Relaxed structures from a DFT study of an adlayer of ZrCp on Al-terminated D023-ZrAl3(110)

They can include metastable forms and reference structures, such as a clean host or a free molecule. Learned potentials proposed many of the starting structures, and made any amorphous part.

A slab (Al66C35H35Zr25, net moment 0.8 μB), relaxed in rev-vdW-DF2 with the first 48 atoms held:
161
Lattice="12.1265 0 0 -0.2084 12.1247 0 0 0 30" pbc="T T F"
Al 6.063 0 6
Al 0.993 1.01 6
Al 8.05 2.021 6
Al 2.979 3.031 6
Al 10.036 4.042 6
Al 4.966 5.052 6
Al -0.104 6.062 6
Al 6.952 7.073 6
Al 1.882 8.083 6
Al 8.938 9.094 6
Al 3.869 10.104 6
Al 10.925 11.114 6
Al 3.529 0.505 7.417
Zr 10.662 1.439 7.417
Zr 5.437 2.602 7.417
Al 0.444 3.537 7.417
Al 7.502 4.546 7.417
Zr 2.508 5.481 7.417
Zr 9.41 6.644 7.417
Al 4.416 7.579 7.417
Al 11.474 8.588 7.417
Zr 6.481 9.523 7.417
Zr 1.256 10.685 7.417
Al 8.389 11.62 7.417
Al 6.063 0 8.834
Al 0.993 1.01 8.834
Al 8.05 2.021 8.834
Al 2.979 3.031 8.834
Al 10.036 4.042 8.834
Al 4.966 5.052 8.834
Al -0.104 6.062 8.834
Al 6.952 7.073 8.834
Al 1.882 8.083 8.834
Al 8.938 9.094 8.834
Al 3.869 10.104 8.834
Al 10.925 11.114 8.834
Zr 3.451 0.581 10.25
Al 10.584 1.516 10.25
Al 5.515 2.525 10.25
Zr 0.522 3.46 10.25
Zr 7.423 4.623 10.25
Al 2.43 5.558 10.25
Al 9.488 6.567 10.25
Zr 4.495 7.502 10.25
Zr 11.396 8.665 10.25
Al 6.403 9.599 10.25
Al 1.334 10.608 10.25
Zr 8.467 11.543 10.25
Al 8.05 2.021 11.557
Al 1.877 8.086 11.612
Al 3.857 10.12 11.579
Al 6.04 0.004 11.696
Al 1.024 1.011 11.738
Al 2.963 3.049 11.698
Al 10.029 4.038 11.65
Al 4.965 5.061 11.715
Al -0.104 6.062 11.651
Al 6.942 7.052 11.721
Al 8.924 9.087 11.664
Al 10.901 11.086 11.762
Zr 10.659 1.461 13.003
Zr 9.423 6.625 13.03
Al 4.435 7.536 12.995
Zr 5.384 2.645 13.08
Al 0.453 3.536 13.137
Zr 2.492 5.51 13.085
Zr 6.448 9.526 13.063
Zr 1.244 10.691 13.096
Al 3.479 0.548 13.306
Al 11.456 8.604 13.323
Al 7.42 4.636 13.433
Al 8.419 11.593 13.39
Al 7.913 2.058 14.202
Al 1.865 8.079 14.308
Al 3.834 10.123 14.269
Al 10.019 3.938 14.433
Al 11.996 6 14.414
Al 8.968 9.061 14.42
Al 5.973 0.034 14.471
Al 2.907 3.001 14.531
Al 7.032 7.13 14.63
Al 1.01 0.957 14.71
Al 4.923 5.087 14.704
Al 10.945 11.074 14.726
Zr 4.482 7.796 15.714
Zr 9.88 1.318 15.994
Zr 0.324 3.38 16.063
Zr 9.454 6.27 16.121
H 7.911 11.183 16.125
H 6.19 9.265 16.317
H 3.907 10.954 16.477
H 6.944 1.406 16.717
H 10.962 9.073 16.671
H 3.115 4.739 16.767
C 4.11 9.892 16.753
H 8.254 9.167 16.919
C 8.188 11.815 16.983
H 7.226 3.215 17.128
H 1.031 6.259 17.139
C 7.841 1.019 17.229
H 4.586 3.331 17.168
Zr 6.319 5.973 17.191
C 10.34 8.379 17.239
H 2.047 9.161 17.175
C 5.469 9.377 17.192
Zr -0.002 0.129 17.308
C 2.221 4.407 17.289
C 8.919 8.402 17.316
C 3.107 9.032 17.354
C 1.103 5.244 17.514
C 9.428 11.697 17.74
Zr 5.862 11.528 17.804
C 1.993 3.166 17.944
C 6.64 3.686 17.909
C 5.236 3.842 17.873
C 5.167 8.078 17.922
H 2.688 2.331 17.96
C 10.804 7.317 18.048
H 9.853 10.729 17.997
C 8.748 1.685 18.11
C 8.49 7.29 18.116
C 3.708 7.997 18.052
H 2.641 11.217 18.097
H 11.842 7.079 18.243
C 0.162 4.511 18.294
H 0.633 9.344 18.329
C 9.797 0.803 18.466
H 8.662 2.683 18.51
C 0.716 3.234 18.568
C 9.686 6.646 18.587
H 3.179 7.196 18.569
C 1.714 11.307 18.647
H 11.327 4.851 18.653
H 7.54 7.256 18.674
H 5.754 7.793 18.814
C 0.669 10.34 18.755
C 4.876 4.752 18.907
C 7.157 4.457 18.98
H 0.262 2.496 19.216
H 3.867 5.069 19.154
H 10.455 0.989 19.307
H 8.197 4.529 19.28
H 9.718 5.82 19.291
C 1.55 0.304 19.423
H 2.128 1.207 19.576
C 6.063 5.13 19.59
C 11.793 10.877 19.591
H 4.105 0.789 19.84
C 4.983 0.155 19.881
H 6.645 1.65 19.923
H 3.925 10.2 19.889
H 10.875 10.372 19.885
C 4.793 10.854 19.938
C 0.291 0.042 20.003
C 6.328 0.61 19.953
C 6.147 10.44 20.043
H 6.502 9.414 20.099
C 6.965 11.596 20.051
H 8.05 11.608 20.1
H 6.117 5.787 20.458
H 11.89 0.698 20.693

A slab (Al66C35H35Zr25, net moment 1.4 μB), relaxed in rev-vdW-DF2 with the first 48 atoms held:
161
Lattice="12.1265 0 0 -0.2084 12.1247 0 0 0 30" pbc="T T F"
Al 6.063 0 6
Al 0.993 1.01 6
Al 8.05 2.021 6
Al 2.979 3.031 6
Al 10.036 4.042 6
Al 4.966 5.052 6
Al -0.104 6.062 6
Al 6.952 7.073 6
Al 1.882 8.083 6
Al 8.938 9.094 6
Al 3.869 10.104 6
Al 10.925 11.114 6
Al 3.529 0.505 7.417
Zr 10.662 1.439 7.417
Zr 5.437 2.602 7.417
Al 0.444 3.537 7.417
Al 7.502 4.546 7.417
Zr 2.508 5.481 7.417
Zr 9.41 6.644 7.417
Al 4.416 7.579 7.417
Al 11.474 8.588 7.417
Zr 6.481 9.523 7.417
Zr 1.256 10.685 7.417
Al 8.389 11.62 7.417
Al 6.063 0 8.834
Al 0.993 1.01 8.834
Al 8.05 2.021 8.834
Al 2.979 3.031 8.834
Al 10.036 4.042 8.834
Al 4.966 5.052 8.834
Al -0.104 6.062 8.834
Al 6.952 7.073 8.834
Al 1.882 8.083 8.834
Al 8.938 9.094 8.834
Al 3.869 10.104 8.834
Al 10.925 11.114 8.834
Zr 3.451 0.581 10.25
Al 10.584 1.516 10.25
Al 5.515 2.525 10.25
Zr 0.522 3.46 10.25
Zr 7.423 4.623 10.25
Al 2.43 5.558 10.25
Al 9.488 6.567 10.25
Zr 4.495 7.502 10.25
Zr 11.396 8.665 10.25
Al 6.403 9.599 10.25
Al 1.334 10.608 10.25
Zr 8.467 11.543 10.25
Al 8.047 2.026 11.577
Al 3.868 10.111 11.601
Al 5.831 12.123 11.615
Al 1.012 1.028 11.736
Al 2.983 3.048 11.686
Al 10.011 4.057 11.661
Al 4.988 5.065 11.744
Al 12.017 6.066 11.662
Al 6.968 7.074 11.706
Al 1.89 8.087 11.664
Al 8.945 9.09 11.718
Al 10.934 11.14 11.666
Al 8.409 11.593 13.019
Zr 10.649 1.45 13.086
Zr 5.391 2.628 13.094
Al 0.444 3.541 13.095
Zr 2.523 5.485 13.083
Zr 9.41 6.658 13.121
Al 4.467 7.527 13.118
Al 11.441 8.627 13.078
Zr 6.496 9.527 13.109
Zr 1.217 10.704 13.091
Al 7.451 4.577 13.33
Al 3.468 0.536 13.384
Al 8.034 1.975 14.23
Al 6.055 0.011 14.287
Al 3.871 10.073 14.265
Al 10.061 4.031 14.395
Al -0.029 6.138 14.403
Al 1.927 8.129 14.407
Al 2.897 2.999 14.525
Al 10.832 11.152 14.494
Al 6.938 7.025 14.603
Al 0.987 0.936 14.788
Al 8.897 9.002 14.756
Al 4.932 5.041 14.855
Zr 8.238 11.703 15.79
Zr 0.401 3.504 15.929
Zr 11.523 8.797 15.899
Zr 4.546 7.784 15.955
H 8.25 4.678 16.242
H 1.416 10.609 16.441
H 7.764 2.659 16.541
Zr 10.236 5.9 16.579
H 1.917 6.197 16.561
H 5.298 10.842 16.708
H 3.439 4.003 16.813
H 11.047 11.557 16.939
C 7.988 1.68 16.962
H 7.842 7.182 16.987
C 2.404 4.093 17.143
C 1.638 5.281 17.082
C 5.128 9.901 17.222
H 5.92 0.876 17.298
H 10.224 1.706 17.252
C 8.214 4.955 17.341
H 7.163 9.002 17.253
C 0.779 10.269 17.281
C 6.994 0.763 17.435
C 9.257 1.242 17.46
C 6.106 8.924 17.501
C 11.52 10.704 17.454
Zr 6.002 5.424 17.652
C 8.168 6.412 17.7
C 0.431 5.073 17.822
C 3.901 9.489 17.806
H 2.996 10.082 17.789
H 1.738 8.321 17.899
C 0.862 8.955 17.88
C 1.709 3.159 17.978
Zr 1.057 0.454 18.136
H 11.893 5.899 18.139
C 10.809 9.649 18.128
C 9.038 0.088 18.246
C 9.261 4.409 18.225
C 5.466 7.853 18.215
C 7.447 11.907 18.226
H 4.543 2.706 18.271
H 9.504 3.358 18.321
H 2.271 2.312 18.407
C 0.502 3.78 18.43
C 4.097 8.24 18.423
C 11.735 8.616 18.427
H 9.763 9.67 18.415
C 9.151 6.667 18.725
H 6.972 11.078 18.744
H 9.595 11.67 18.788
C 4.993 3.505 18.856
H 6.053 7.212 18.905
H 3.36 7.648 18.964
H 11.534 7.75 19.048
H 7.114 2.814 19.051
H 11.885 3.347 19.094
C 9.722 5.43 19.081
H 9.307 7.621 19.221
C 6.351 3.551 19.279
H 3.286 4.919 19.267
C 4.333 4.659 19.386
H 10.457 5.289 19.875
H 2.055 10.302 19.973
H 3.534 0.563 20.14
C 6.533 4.727 20.052
C 5.285 5.391 20.134
C 1.583 11.269 20.122
C 2.459 0.401 20.185
H 11.55 10.73 20.29
C 0.192 11.496 20.291
C 0.19 0.769 20.45
C 1.465 1.395 20.416
H 1.654 2.457 20.547
H 7.466 5.061 20.497
H 11.36 1.257 20.627
H 5.088 6.316 20.673

A slab (Al66C35H35Zr25, net moment 0.5 μB), relaxed in rev-vdW-DF2 with the first 48 atoms held:
161
Lattice="12.1265 0 0 -0.2084 12.1247 0 0 0 30" pbc="T T F"
Al 6.063 0 6
Al 0.993 1.01 6
Al 8.05 2.021 6
Al 2.979 3.031 6
Al 10.036 4.042 6
Al 4.966 5.052 6
Al -0.104 6.062 6
Al 6.952 7.073 6
Al 1.882 8.083 6
Al 8.938 9.094 6
Al 3.869 10.104 6
Al 10.925 11.114 6
Al 3.529 0.505 7.417
Zr 10.662 1.439 7.417
Zr 5.437 2.602 7.417
Al 0.444 3.537 7.417
Al 7.502 4.546 7.417
Zr 2.508 5.481 7.417
Zr 9.41 6.644 7.417
Al 4.416 7.579 7.417
Al 11.474 8.588 7.417
Zr 6.481 9.523 7.417
Zr 1.256 10.685 7.417
Al 8.389 11.62 7.417
Al 6.063 0 8.834
Al 0.993 1.01 8.834
Al 8.05 2.021 8.834
Al 2.979 3.031 8.834
Al 10.036 4.042 8.834
Al 4.966 5.052 8.834
Al -0.104 6.062 8.834
Al 6.952 7.073 8.834
Al 1.882 8.083 8.834
Al 8.938 9.094 8.834
Al 3.869 10.104 8.834
Al 10.925 11.114 8.834
Zr 3.451 0.581 10.25
Al 10.584 1.516 10.25
Al 5.515 2.525 10.25
Zr 0.522 3.46 10.25
Zr 7.423 4.623 10.25
Al 2.43 5.558 10.25
Al 9.488 6.567 10.25
Zr 4.495 7.502 10.25
Zr 11.396 8.665 10.25
Al 6.403 9.599 10.25
Al 1.334 10.608 10.25
Zr 8.467 11.543 10.25
Al 8.037 2.015 11.574
Al -0.104 6.066 11.643
Al 1.887 8.081 11.633
Al 3.868 10.114 11.563
Al 6.039 0.005 11.719
Al 1.016 1.014 11.704
Al 2.968 3.042 11.691
Al 10.023 4.038 11.655
Al 4.961 5.058 11.719
Al 6.938 7.054 11.724
Al 8.929 9.093 11.662
Al 10.906 11.097 11.728
Zr 10.632 1.474 12.98
Zr 9.436 6.624 13.014
Zr 1.26 10.688 13.043
Zr 5.392 2.633 13.094
Al 0.438 3.531 13.107
Zr 2.479 5.503 13.084
Al 4.436 7.537 13.06
Zr 6.453 9.532 13.076
Al 3.495 0.538 13.298
Al 11.483 8.598 13.32
Al 8.415 11.591 13.407
Al 7.418 4.639 13.493
Al 7.921 2.022 14.24
Al 3.838 10.079 14.204
Al 12.02 5.979 14.421
Al 1.909 8.069 14.359
Al 9.007 9.064 14.395
Al 2.912 3.008 14.503
Al 10.017 3.9 14.464
Al 5.978 0.004 14.556
Al 0.988 0.989 14.569
Al 7.049 7.18 14.598
Al 10.959 11.132 14.579
Al 4.849 5.083 14.668
Zr 4.54 7.75 15.876
Zr 9.924 1.196 16.025
Zr 0.375 3.352 16.011
Zr 9.578 6.299 16.056
H 6.476 9.222 16.338
H 1.508 9.901 16.31
H 8.166 10.938 16.328
H 10.547 9.346 16.366
H 4.198 10.439 16.648
H 3.063 12.067 16.79
Zr 6.51 5.634 16.898
H 7.134 1.098 16.981
H 7.547 2.965 16.95
H 3.033 4.846 16.991
C 10.301 8.495 17.002
H 4.885 2.94 17.076
H 0.155 7.502 17.104
Zr 0.251 0.35 17.221
C 1.488 10.51 17.211
C 8.457 11.576 17.177
C 5.914 9.108 17.303
C 11.237 7.506 17.404
C 4.542 9.68 17.362
C 8.059 0.743 17.474
C 2.211 4.306 17.461
C 2.337 11.629 17.477
H 2.974 2.216 17.594
H 8.184 8.891 17.615
C 6.95 3.433 17.728
C 9.069 8.263 17.67
C 2.172 2.927 17.763
C 5.536 3.485 17.755
C 9.767 11.54 17.825
C 0.996 4.893 17.905
H 0.792 5.952 17.86
C 5.798 7.733 17.884
C 3.704 8.744 18.084
H 10.279 10.614 18.067
Zr 6.135 11.268 18.125
C 8.987 1.469 18.281
C 0.884 2.635 18.323
C 10.568 6.651 18.33
H 2.66 8.894 18.336
C 0.661 10.31 18.345
C 0.169 3.871 18.429
C 10.126 0.657 18.535
C 9.236 7.12 18.488
H 6.657 7.319 18.452
C 4.457 7.643 18.452
H -0.069 9.516 18.469
H 8.831 2.438 18.731
C 7.464 4.288 18.739
C 5.166 4.399 18.778
C 2.034 12.092 18.78
H 11.301 3.958 18.855
H 11.007 5.842 18.897
H 0.65 1.783 18.98
H 8.514 4.454 18.97
H 4.083 6.808 19.04
H 4.149 4.648 19.066
H 8.516 6.728 19.2
H 2.711 0.81 19.282
C 0.976 11.308 19.308
H 10.825 0.849 19.354
C 6.349 4.892 19.382
H 4.847 0.901 20.246
H 6.389 5.599 20.21
H 3.952 10.399 20.2
C 4.962 10.797 20.245
C 5.528 0.052 20.253
C 6.948 0.133 20.318
H 7.526 1.051 20.343
H 6.222 8.95 20.27
C 6.16 10.034 20.281
H 8.313 10.661 20.328
C 7.26 10.936 20.314
H 0.531 11.412 20.297

A slab (Al66C35H35Zr25), relaxed in rev-vdW-DF2 with the first 48 atoms held:
161
Lattice="12.1265 0 0 -0.2084 12.1247 0 0 0 30" pbc="T T F"
Al 6.063 0 6
Al 0.993 1.01 6
Al 8.05 2.021 6
Al 2.979 3.031 6
Al 10.036 4.042 6
Al 4.966 5.052 6
Al -0.104 6.062 6
Al 6.952 7.073 6
Al 1.882 8.083 6
Al 8.938 9.094 6
Al 3.869 10.104 6
Al 10.925 11.114 6
Al 3.529 0.505 7.417
Zr 10.662 1.439 7.417
Zr 5.437 2.602 7.417
Al 0.444 3.537 7.417
Al 7.502 4.546 7.417
Zr 2.508 5.481 7.417
Zr 9.41 6.644 7.417
Al 4.416 7.579 7.417
Al 11.474 8.588 7.417
Zr 6.481 9.523 7.417
Zr 1.256 10.685 7.417
Al 8.389 11.62 7.417
Al 6.063 0 8.834
Al 0.993 1.01 8.834
Al 8.05 2.021 8.834
Al 2.979 3.031 8.834
Al 10.036 4.042 8.834
Al 4.966 5.052 8.834
Al -0.104 6.062 8.834
Al 6.952 7.073 8.834
Al 1.882 8.083 8.834
Al 8.938 9.094 8.834
Al 3.869 10.104 8.834
Al 10.925 11.114 8.834
Zr 3.451 0.581 10.25
Al 10.584 1.516 10.25
Al 5.515 2.525 10.25
Zr 0.522 3.46 10.25
Zr 7.423 4.623 10.25
Al 2.43 5.558 10.25
Al 9.488 6.567 10.25
Zr 4.495 7.502 10.25
Zr 11.396 8.665 10.25
Al 6.403 9.599 10.25
Al 1.334 10.608 10.25
Zr 8.467 11.543 10.25
Al 8.055 2.032 11.502
Al 6.072 0.005 11.554
Al 12.017 6.058 11.638
Al 1.88 8.08 11.619
Al 8.915 9.083 11.65
Al 0.992 1.028 11.713
Al 2.979 3.061 11.695
Al 10.03 4.039 11.67
Al 4.967 5.066 11.74
Al 3.872 10.102 11.652
Al 6.92 7.04 11.754
Al 10.915 11.104 11.752
Zr 9.397 6.64 13.029
Zr 1.301 10.691 13.024
Al 3.495 0.574 13.057
Zr 10.7 1.442 13.133
Zr 5.431 2.63 13.092
Al 0.448 3.543 13.07
Zr 2.496 5.485 13.136
Al 4.448 7.53 13.138
Zr 6.462 9.517 13.053
Al 11.44 8.638 13.284
Al 8.482 11.518 13.377
Al 7.406 4.654 13.585
Al 8.055 1.981 14.082
Al 5.838 12.117 14.164
Al 1.83 8.033 14.324
Al 11.966 6.013 14.369
Al 8.95 9.028 14.416
Al 3.904 10.165 14.392
Al 2.944 3.031 14.55
Al 10.019 3.945 14.467
Al 1.007 0.9 14.706
Al 10.979 11.086 14.69
Al 6.886 7.19 14.771
Al 4.929 5.064 14.885
Zr 3.65 0.549 15.877
Zr 0.398 3.498 15.905
Zr 4.185 7.684 15.988
H 6.333 2.118 16.08
Zr 9.453 6.357 16.099
Zr 1.56 10.232 16.115
H 11.305 8.867 16.222
H 8.402 11.725 16.262
H 8.644 9.513 16.506
C 5.711 1.581 16.788
H 8.701 2.262 16.753
C 10.587 8.419 16.911
C 9.176 8.642 16.908
H 6.409 11.658 16.898
Zr 11.392 0.702 17.103
H 3.029 4.694 17.142
C 9.015 0.069 17.158
C 5.844 0.23 17.207
H 0.934 6.258 17.184
H 4.287 3.173 17.331
C 9.05 1.47 17.412
Zr 6.527 5.942 17.419
H 11.802 10.42 17.426
C 4.615 2.151 17.469
C 2.052 4.394 17.517
C 0.921 5.244 17.566
H 5.624 9.788 17.611
C 3.417 9.347 17.684
H 3.049 10.399 17.674
H 1.557 0.494 17.839
C 4.815 9.097 17.822
C 10.874 7.485 17.922
C 8.581 7.765 17.891
C 1.664 3.138 18.03
H 2.294 2.278 18.135
H 6.922 2.862 18.137
C 11.95 4.503 18.096
C 2.72 8.166 18.095
H 11.852 7.118 18.199
H 1.64 8.073 18.175
C 4.643 12.114 18.189
H 10.955 4.877 18.305
C 4.98 7.745 18.265
H 7.605 7.973 18.348
C 0.345 10.66 18.294
C 9.388 11.538 18.278
C 4.104 1.171 18.356
C 0.281 3.17 18.36
C 3.66 7.188 18.447
H 9.526 10.469 18.407
C 9.676 7.091 18.532
C 0.772 12.033 18.581
C 9.646 1.663 18.683
C 6.817 3.788 18.685
H 8.934 4.467 18.849
H 3.431 6.193 18.815
H 4.542 11.236 18.812
H 5.847 7.463 18.894
H 11.915 2.431 18.993
H 3.341 1.282 19.118
C 7.886 4.64 19.067
C 9.996 0.399 19.214
H 9.799 2.618 19.176
H 4.625 3.866 19.198
C 5.616 4.301 19.256
H 9.622 6.404 19.367
C 0.174 10.026 19.551
H 11.861 9.043 19.706
C 7.336 5.687 19.861
C 5.945 5.451 19.992
C 0.99 12.115 19.982
H 10.503 0.206 20.157
H 7.871 6.495 20.354
H 1.6 0.856 20.509
H 5.25 6.069 20.555
C 0.612 10.898 20.564
H 0.632 10.67 21.629

A slab (Al66C40H40Zr26), relaxed in rev-vdW-DF2 with the first 48 atoms held:
172
Lattice="12.1265 0 0 -0.2084 12.1247 0 0 0 30" pbc="T T F"
Al 6.063 0 6
Al 0.993 1.01 6
Al 8.05 2.021 6
Al 2.979 3.031 6
Al 10.036 4.042 6
Al 4.966 5.052 6
Al -0.104 6.062 6
Al 6.952 7.073 6
Al 1.882 8.083 6
Al 8.938 9.094 6
Al 3.869 10.104 6
Al 10.925 11.114 6
Al 3.529 0.505 7.417
Zr 10.662 1.439 7.417
Zr 5.437 2.602 7.417
Al 0.444 3.537 7.417
Al 7.502 4.546 7.417
Zr 2.508 5.481 7.417
Zr 9.41 6.644 7.417
Al 4.416 7.579 7.417
Al 11.474 8.588 7.417
Zr 6.481 9.523 7.417
Zr 1.256 10.685 7.417
Al 8.389 11.62 7.417
Al 6.063 0 8.834
Al 0.993 1.01 8.834
Al 8.05 2.021 8.834
Al 2.979 3.031 8.834
Al 10.036 4.042 8.834
Al 4.966 5.052 8.834
Al -0.104 6.062 8.834
Al 6.952 7.073 8.834
Al 1.882 8.083 8.834
Al 8.938 9.094 8.834
Al 3.869 10.104 8.834
Al 10.925 11.114 8.834
Zr 3.451 0.581 10.25
Al 10.584 1.516 10.25
Al 5.515 2.525 10.25
Zr 0.522 3.46 10.25
Zr 7.423 4.623 10.25
Al 2.43 5.558 10.25
Al 9.488 6.567 10.25
Zr 4.495 7.502 10.25
Zr 11.396 8.665 10.25
Al 6.403 9.599 10.25
Al 1.334 10.608 10.25
Zr 8.467 11.543 10.25
Al 3.859 10.116 11.55
Al 6.055 0.009 11.574
Al 8.046 2.025 11.589
Al 10.035 4.054 11.559
Al 0.982 1.005 11.707
Al 4.956 5.047 11.744
Al -0.105 6.085 11.674
Al 6.928 7.056 11.73
Al 1.867 8.082 11.678
Al 8.917 9.095 11.666
Al 10.916 11.101 11.727
Al 2.958 3.014 11.766
Zr 9.388 6.689 13.045
Zr 6.453 9.549 13.041
Al 8.425 11.586 13.046
Zr 10.639 1.436 13.076
Zr 5.397 2.633 13.111
Al 0.439 3.517 13.067
Zr 2.484 5.475 13.142
Al 4.441 7.521 13.056
Zr 1.212 10.721 13.108
Al 11.401 8.675 13.31
Al 3.449 0.588 13.406
Al 7.402 4.629 13.485
Al 8.018 1.98 14.23
Al 10.028 4.02 14.172
Al 3.8 10.041 14.184
Al 5.83 12.11 14.199
Al 11.937 6.082 14.441
Al 1.788 8.089 14.434
Al 8.887 9.161 14.528
Al 1.022 1.037 14.607
Al 6.958 7.115 14.686
Al 4.929 5.06 14.772
Al 10.894 11.155 14.879
Al 3.039 3.051 15.011
Zr 8.149 11.671 15.835
Zr 0.263 3.534 15.918
Zr 4.268 7.664 15.864
H 9.957 1.793 16.123
H 10.781 8.421 16.143
Zr 9.369 6.074 16.158
H 4.109 10.895 16.215
Zr 2.135 5.693 16.294
H 6.433 9.572 16.517
H 5.815 1.271 16.717
C 4.231 9.921 16.696
H 8.136 8.685 16.824
C 10.566 2.297 16.863
H 6.112 3.082 16.887
H 4.152 0.479 17.045
H 8.194 2.397 17.01
C 5.49 9.305 16.987
C 10.324 8.096 17.094
C 6.669 0.803 17.189
H 12.034 0.714 17.271
C 7.957 1.388 17.312
C 10.396 3.642 17.336
H 9.41 4.151 17.333
Zr 6.403 5.986 17.328
C 11.708 1.738 17.439
H 4.084 4.509 17.46
C 8.879 8.221 17.485
C 3.245 9.321 17.543
H 2.188 9.581 17.546
C 6.064 3.663 17.798
H 11.88 6.672 17.842
C 10.843 6.971 17.842
H 1.455 12.12 17.787
Zr 10.01 10.255 17.884
C 6.471 11.706 17.864
C 3.753 0.723 18.02
C 5.272 8.308 17.992
C 8.783 0.497 18.074
Zr 2.706 2.919 18.14
H 5.611 11.089 18.058
C 0.217 2.761 18.218
C 11.5 3.916 18.192
C 4.864 4.285 18.267
C 8.556 7.011 18.25
C 3.877 8.362 18.345
C 2.404 0.494 18.405
H 3.192 5.989 18.391
C 7.771 11.457 18.358
H 9.712 0.788 18.551
C 9.811 6.381 18.571
H 8.123 3.583 18.71
C 7.124 4.002 18.686
H 6.047 7.924 18.678
H 11.713 4.803 18.775
C 2.308 5.611 18.934
H 7.745 6.995 19.002
H 1.183 7.525 18.965
C 4.428 1.326 19.118
H 0.852 2.604 19.123
H 3.408 7.805 19.148
H 0.904 10.368 19.075
H 7.967 10.647 19.073
H 5.466 1.635 19.151
H 9.902 5.54 19.254
C 5.241 5.135 19.372
C 1.349 6.546 19.408
C -0.111 10.344 19.462
H 11.671 0.389 19.614
C 2.257 0.959 19.747
C 6.602 4.902 19.654
H 11.609 8.164 19.719
C 11.28 9.186 19.815
C 11.21 11.471 19.774
C 2.327 4.522 19.906
H 4.586 5.771 19.959
C 3.504 1.468 20.175
H 3.23 3.962 20.181
C 10.018 9.583 20.328
C 9.993 11.004 20.323
H 1.37 0.893 20.369
H 7.158 5.338 20.484
C 0.729 6.031 20.562
H 9.244 8.918 20.705
H 9.18 11.635 20.672
C 1.33 4.8 20.873
H -0.066 6.509 21.134
H 3.714 1.901 21.151
H 1.104 4.178 21.738
